First-principles data

We ran r2SCAN on r2SCAN+rVV10 geometries on a surface In atom (bonded to 5 O, and to O of the adsorbate; 1.5 Å below the adsorbate-free surface's top heavy atom; one of 2 alike) beside reacted HCOOH (split into CHO2 (on In) and H (on O)) on fluorinated bixbyite In2O3(111) surface (3.4 bridging F/nm²) (areal coverage of 0.56 per square nanometer) (remark: other products may be lower) and found that its Bader charge of In (ground state) is 1.96 e, its Bader charge of In (with the core hole, counting its charge) is 2.39 e and its range of the initial-state In 3d5/2 shifts over the like atoms (highest less lowest) is 0.30 eV.
We ran DFT-r2SCAN on Hg on In's site in zinc-blende InP (F-43m) (charge -1, atom: In with 4 P at 2.53 to 2.57 Å, 4.2 Å from the defect) and found that its Bader charge of In (ground state) is 0.82 e and its change in the Bader charge of In (from the perfect crystal) is 0.00 e.
We ran DFT-r2SCAN on interstitial indium diffusion in trigonal tantalum heminitride (P-31m) and found that its Bader charge of In (at the transition state) is -0.45 e, its magnetic moment of In (at the transition state) is 0 μB, its relaxation volume (at the transition state) is 22.3 Å³, its shortest In-Ta distance (at the transition state) is 2.38 Å and its shortest In-N distance (at the transition state) is 2.77 Å.
When interstitial indium diffusion in cubic hafnium monocarbide (Fm-3m) is calculated with DFT-r2SCAN, the Bader charge of In (in the lowest state) is -0.32 e, the magnetic moment of In (in the lowest state) is 0 μB, the relaxation volume (in the lowest state) is 25.1 Å³, the shortest In-C distance (in the lowest state) is 2.22 Å and the shortest In-Hf distance (in the lowest state) is 2.57 Å.
We ran DFT-r2SCAN on In migration by the interstitial mechanism in Mo2C (Pbcn) (axes a < c < b) and found that its Bader charge of In (at the transition state) is 0.28 e, its magnetic moment of In (at the transition state) is 0 μB, its relaxation volume (at the transition state) is 21.4 Å³, its shortest In-Mo distance (at the transition state) is 2.42 Å and its shortest In-C distance (at the transition state) is 2.75 Å.